First-principles data

Q: What does RPBE give for the cobalt–vacancy pair moving on the tantalum sublattice in WC-type NTa (path: the lowest for long-range travel within one plane) (remark: a rival form or path lies close; not checked against measurements)?
A: The minimum eigenvalue of ΔP_ij = P_ij(saddle) − ⟨P_ij(ground state)⟩, averaged over orientations, P being the elastic dipole tensor (positive for expansion) is 1.3 eV, the intermediate principal component of the activation elastic dipole, saddle point minus orientation-averaged ground state (positive if it expands the crystal) is 4.1 eV and the maximum eigenvalue of the elastic dipole difference P_saddle − ⟨P_gs⟩, with ⟨ ⟩ the average over orientations (positive = expansive) is 16.6 eV.